Calculated properties

Task: estimate the PBEsol result for a (100)-oriented surface of tetragonal Co2B [I4/mcm, No. 140] (4.9 Å thick film).
Answer: workfunction 4.31 eV